HSE06 run on BaSrNb4O12 in P2/m finished: mean distance from Ba to its 10 nearest neighbours = 2.827 Å, mean distance from Sr to its 10 nearest neighbours = 2.787 Å